Computed values

[PBEsol ΔSCF on r2SCAN+rVV10 geometries] hydroxylated monoclinic HfO2(001), with 7.6 bridging OH per nm², surface O atom (bonded to 2 Hf, and to Ta of the adsorbate; 0.1 Å above the adsorbate-free surface's top heavy atom; one of 2 alike) beside the adsorbed product of the step O-H* + TaCl5 → O-TaCl4* + HCl, coverage 0.95 per nm² (remark: its lab check passed, but had no case like this; the product may have lower forms): O 1s core-level binding energy (CLBE, from the surface's pre-adsorption vacuum level, aligned to one measured peak) = 535.62 eV, ΔBE(O 1s) vs. the substrate peak = 0.22 eV
[DFT (r2SCAN)] MoSi2 (space group I4/mmm, No. 139), mode I cleavage on (103), C11b structure, cleaved between layers 2.00 Å apart, both surfaces terminated by Mo and Si (remark: r2SCAN probably overstates the clean faces' magnetism): max. atomic magnetic moment (rigid cleavage, fully separated) = 0.26 Bohr magnetons
[r2SCAN with HSE06 band edges] zircon-type HfSiO4, magnesium interstitial (Mg_i) (remark: a lower state may be missing; the carriers may be the host's own; the host's gap may be too narrow; the carriers probably lie mostly on the host's atoms): E(2+/0) - E_VBM = 5.31 eV, E_CBM - E(2+/0) = 1.93 eV
[optB88-vdW//rev-vdW-DF2] reaction 2 Ni(CH2CHCH2)Cp(g) + SiHCl3(g) + 3/5 H2(g) → Ni2Si(s) + 16/5 CpH(g) + 3 HCl(g) (remark: this method missed its lab check, putting depositions too far uphill): electronic reaction energy ΔEr = 0.42 eV, reaction Gibbs energy at 200 °C with all gaseous species at partial pressures of 1 bar = -1.42 eV, reaction Gibbs energy at 300 °C with all gaseous species at partial pressures of 1 bar = -1.78 eV, reaction Gibbs energy at 400 °C with all gaseous species at partial pressures of 1 bar = -2.12 eV
[B2GP-PLYP-D3(BJ)//ωB97X-D3(BJ)] gas-phase ion-pair formation e⁻ + MgCp2 → MgCp⁺ + Cp⁻ + e⁻ (remark: not checked against measurements): 0 K thermochemical limit for the reaction = 8.22 eV
[rev-vdW-DF2] the reaction CFC(O)O* → CC(O)O* + F* on Ru(0001): C-F bond length in the transition state (breaking bond) = 1.88 angstrom, ν_imag of the transition state (magnitude, slab frozen) = 325 cm^-1, net adsorbate charge at the transition state from Bader analysis = -1.25 e, zero-point energy contribution to the forward activation barrier = -0.05 eV
[r2SCAN+rVV10] Si2N2O with an amorphous structure, reaction Si-O + HF → Si-F + H-O of one molecule with one Si-O bond, attack on Si bonded to 3 O and 1 N, cleaving one 1.63 Å bond to O that bridges 2 Si at 120°, site chosen for low TS energy (remark: barely checked against measurements; a learned potential made the glass; probably about 0.2 eV too low, to judge by coupled cluster on molecules; the attacked bond doesn't fully break): transition-state energy relative to the gas-phase molecule and pristine glass = 0.01 eV, transition-state energy above the molecule's lowest state beside the bond = 0.63 eV
[PBEsol on HSE06 geometries] Si3N4/Si(001) stack, N dangling bond (backed by two Si) with added F (charge 0; at the interface; nearest its centre are F at 0.7 Å, N at 0.7 Å and Si at 2.0 Å) in a stack (remark: atoms' shifts narrowly missed their lab check; one small model of the interface): initial-state shift in the 1s binding energy of one nitrogen atom caused by the defect centered 3.0 Å away = -0.03 eV, mean defect-induced chemical shift of the silicon 2p binding energy (initial state, 2 atoms at 3.1 Å from the defect centre) = 0.02 eV, initial-state shift in the 1s binding energy of one nitrogen atom caused by the defect centered 3.1 Å away = 0.09 eV, initial-state shift in the 1s binding energy of one nitrogen atom caused by the defect centered 3.2 Å away = 0.20 eV, mean defect-induced chemical shift of the silicon 2p binding energy (initial state, 2 atoms, lower-valued of 2 environments at 3.2 Å from the defect centre) = -0.10 eV, defect-induced ΔEB(Si 2p) (initial state, one atom 3.2 Å from the defect center, higher of 2 distinct values there) = 0.03 eV
[optB88-vdW//rev-vdW-DF2] reaction IrCl3* + Si* → IrCl2* + SiCl* on the Ir(111) surface (remark: this method puts whole depositions too far uphill; a bond is so stretched that an adsorbate may be little more than its pieces): reaction energy with each species adsorbed separately = -0.82 eV
[ωB97M-V//r2SCAN+rVV10] monoclinic ZrO2(-111), hydroxylated (4.5 bridging OH per nm²), H2 adsorbed on a full inhibitor layer of acetic acid (bound by AcOH + OH* → C2H3O2* + H2O; 4.5 per nm²), 1.33 nm² supercell (remark: r2SCAN+rVV10 missed its lab check on layers' densities and losses): molecular E_ads, negative for exothermic adsorption = -0.25 eV
[scalar-relativistic r2SCAN] an isolated pair of neutral N and O atoms, lowest electronic state found: energy separation of the two lowest-lying electronic configurations found at an internuclear distance of 0.3 Å = 0.01 eV, energy separation of the two lowest-lying electronic configurations found at an internuclear distance of 0.35 Å = 0.41 eV, energy separation of the two lowest-lying electronic configurations found at an internuclear distance of 0.4 Å = 0.53 eV, energy separation of the two lowest-lying electronic configurations found at an internuclear distance of 0.45 Å = 0.55 eV, energy separation of the two lowest-lying electronic configurations found at an internuclear distance of 0.5 Å = 0.55 eV, energy separation of the two lowest-lying electronic configurations found at an internuclear distance of 0.6 Å = 0.55 eV
[a collision-limit estimate on PBE0-D3(BJ)] the gas-phase reaction Ru(CO)4(NMe3) → Ru(CO)4 + NMe3 (remark: not checked against measurements): log10 of the upper limit to the high-pressure-limit rate constant (s⁻¹) at 200 °C = 8.4, log10 of the upper limit to the high-pressure-limit rate constant (s⁻¹) at 300 °C = 10.4, log10 of the upper limit to the high-pressure-limit rate constant (s⁻¹) at 400 °C = 11.7
[DFT (r2SCAN)] amorphous ternary oxide containing indium and zinc in a mole ratio of 2 to 1, In atom (with a share of the trapped electrons; neighbours O at 2.14, 2.16, 2.20 and 2.42 Å; nearest metal In at 2.80 Å; 2.84 Å from the defect) at interstitial H (charge -1; as a hydroxyl; nearest metals In at 2.5 Å, In at 2.8 Å, In at 2.8 Å, In at 3.1 Å and In at 3.4 Å) (remark: a learned potential made the glass; metals trap two of the electrons, and in HSE06 such forms are almost never as stable as charge +1; includes a lasting rearrangement of the glass): s-electron gain inside the atomic sphere vs. the same atom with no defect = 0.11
[DD-r2SCAN] wurtzite GaN (space group P63mc), vacancy of N next to interstitial H, net spin 0 μB at charge +2 and 1 μB at charge +1 (remark: one charge is never the lowest (negative U); one vibration describes it poorly; such values missed their lab check): mean number of phonons emitted (Huang–Rhys factor) on relaxing in charge state +2 from the charge +1 geometry = 37, effective phonon frequency ħΩ for charge state +2 in the +2/+1 configuration coordinate diagram = 34 meV, effective phonon frequency ħΩ for charge state +1 in the +2/+1 configuration coordinate diagram = 42 meV, PL FWHM (0 K, hole capture, initial charge +1) = 0.49 eV
[DFT-PBEsol] amorphous SiO2 with 4.1 OH per nm², band of the antisymmetric Si-O stretch of O bonded to two Si (one mode per cell) at the reacting site after the step O-H* + Si2Cl6 → O-Si(SiCl3)Cl2* + HCl (SiCl3 = trichlorosilyl), 1.5 nm² cell (remark: not checked against measurements; one small patch, and a learned potential made the glass; the product may have lower forms; rough, from few k-points): absolute IR intensity A per cell (E ∥ surface, both directions summed) = 220 km/mol
[ωB97M-V//ωB97X-D3(BJ)] gas-phase ion-pair formation e⁻ + Et2S2 → CH3CH2SSCH2⁺ (rearranged) + CH3⁻ + e⁻, parent molecule: diethyl disulfide (remark: not checked against measurements): 0 K thermochemical limit for the reaction = 10.17 eV
[ωB97M-V//ωB97X-D3(BJ)] electron-impact ion-pair formation of Ag⁺ and I⁻ from gas-phase AgI (remark: not checked against measurements): 0 K thermochemical limit for the reaction = 6.80 eV
[DFT (r2SCAN)] ZnInGaO4 (space group R3m), Fe on Zn's site (remark: this charge state isn't settled): shortest Fe–O separation, defect charge +2 = 1.81 angstrom, magnitude of the Fe displacement from its lattice site for defect charge +2 = 0.18 angstrom, shortest Fe–O separation, defect charge +1 = 1.92 angstrom, magnitude of the Fe displacement from its lattice site for defect charge +1 = 0.05 angstrom
[PBE0-D3(BJ)] the gas-phase reaction InH2(NEt2) → InH + HNEt2 (remark: not checked against measurements): 298 K reaction enthalpy = 17.5 kJ/mol, ΔS_rxn at 298 K and 1 bar = 137 J/(mol K)
[RPBE on rescaled r2SCAN geometries] W (space group Im-3m, No. 229), unsupported (111) film with a thickness of 1.83 nm, made, 20 monolayers, 300 K, transport along [10-1] (remark: not checked against measurements): ballistic conductance per width G/W at -0.2 eV relative to the Fermi level = 11.2 G₀/nm, ballistic conductance per width G/W at -0.1 eV relative to the Fermi level = 10.6 G₀/nm, ballistic conductance per width G/W at +0.1 eV relative to the Fermi level = 8.05 G₀/nm, ballistic conductance per width G/W at +0.2 eV relative to the Fermi level = 7.95 G₀/nm
[DFT (r2SCAN)] amorphous phase of In-Ga-Zn-O with 1:4:1 cation stoichiometry, In atom (neighbours O at 2.02, 2.06, 2.08, 2.20 and 2.56 Å; nearest metal Ga at 3.33 Å), quenched, defect-free, sample ID 1 (remark: not checked against measurements; a learned potential made the glass): In 1s binding energy shift in the initial-state approximation, relative to the In mean in the pristine film = 0.12 eV
[rev-vdW-DF2] a bilayer of WSSe (Se-W-S from the bottom) on MoSe2 in AbA CaC stacking, sites lettered from the bottom, anions in capitals, strained to a common lattice (remark: not checked against measurements): electrostatic potential of the top vacuum region relative to the bottom one = -629.5 mV, interlayer C-mode frequency (rigid-layer approximation) = 16.7 cm^-1, layer-breathing phonon frequency with the layers treated as rigid = 28.2 cm^-1
[transition-state theory on optB88-vdW//r2SCAN+rVV10] amorphous Al2O3 with 7.2 OH/nm², dicarbonyl(methylcyclopentadienyl)(nitrosyl)molybdenum adsorbed on a full inhibitor layer of bis(dimethylamino)dimethylsilane (bound by SiMe2(NMe2)2 + H* → SiC4H12N* + C2H7N; 1.8 per nm²), 1.11 nm² supercell, gas pressure 10 Pa (remark: not checked against measurements; one patch of a glass that a learned potential made; the slab has a lower form; with estimated vibrations): log10(θ) at adsorption-desorption equilibrium for the intact molecule, 250 °C, reactions ignored = -6.8
[RPBE//rev-vdW-DF2] Ti(C6H6)* on Si-terminated TiSi(210) (cell axes b < c < a) (remark: the same calculation in rev-vdW-DF2 missed its lab check): reaction energy of formation from solid titanium, gaseous CH4 and gaseous H2 = 6.80 eV
[RPBE] SiH4 adsorbed on bare Cu(111), coverage 1.14 per nm², intact: shortest bond from adsorbate H to surface Cu = 1.66 angstrom
[RPBE ΔSCF on r2SCAN+rVV10 geometries] uncovered (110) face of molybdenum, Si atom (in C3H9Si; bonded to 3 C, and to 3 Mo of the surface) of the adsorbed product of the step SiHMe3 → SiMe3* + H*, θ = 0.89 nm⁻² (remark: not checked against measurements; the product may have lower forms): core-level Si 2p3/2 binding-energy shift (relative to Si bonded to H and 3 C in gaseous SiHMe3, after adding the adsorbate-free surface's work function) = -1.64 eV
[B2GP-PLYP-D3(BJ)//ωB97X-D3(BJ)] gas-phase dissociative ionization e⁻ + TiCl4(PMe3) → TiCl3(PMe3) + Cl⁺ + 2 e⁻ (remark: not checked against measurements): 0 K thermochemical limit for the reaction = 16.32 eV
[DFT (r2SCAN)] interstitial O in amorphous In-Ga oxide (In:Ga = 3:1), at a site where it rests at charge 0 as a peroxide ion, with O bonded to In at 2.18 Å, In at 2.20 Å, In at 2.37 Å, and O bonded to Ga at 2.14 Å, In at 2.19 Å (remark: a learned potential made the glass; not checked against measurements, and a related check on crystals missed; a single hole may be bound too weakly; one site in one model): effective U of the defect = -1.14 eV
[r2SCAN+rVV10] methylated silica glass (SiCOH) with three Si atoms for every two methyl groups (simulation cell Si27C18O45H54), one CO molecule, in the limiting constriction of one cell, whose centre lies 1.86 Å from the nearest atom of the undistorted network, shortest contact 2.24 Å for O···H (remark: not checked against measurements; the glass is a bond-switching model): overall permeation barrier along the optimal minimum-energy path (MEP) through the glass, referenced to the isolated gas species = 0.48 eV, diffusion barrier (highest point on the lowest-barrier path through the glass, relative to the lowest-energy site) = 0.68 eV, ZPE correction to the permeation barrier = 0.04 eV
[hybrid DFT (HSE06)] interstitial-type H defect in an electrode/dielectric/electrode stack of Pt(111) and amorphous HfO2, 8.9 Å from the electrode's outermost atomic layer at interface 1, in the amorphous HfO2, 9.9×10¹³ cm⁻² (remark: one site in one model; run without spin): ΔN_Bader of the electrode due to the defect (positive for electrons gained) = 0.46, shortest bond length of the H atom, to O = 0.970 angstrom, hydrogen Bader charge = 0.59 e
[HSE06 on r2SCAN+rVV10 geometries] rutile TiO2, (100) film strained 50% of the way to the lattice of IrO2, space group Pnn2 (remark: not checked against measurements; functionals give different space groups): calculated VBM–CBM gap = 3.5 eV
[r2SCAN+rVV10] a shorted capacitor of tetragonal (P4mm) PbTiO3 (001) between Pd(001) electrodes, 16 cation planes thick, ending in TiO2 below and PbO above, fcc Pd strained to fit the film, abrupt single-domain model (remark: not checked against measurements): principal strain ε_min of the electrode constrained to the film lattice (negative if compressive) = -0.5 %, max. principal electrode strain for lattice matching to the film (tensile > 0) = -0.5 %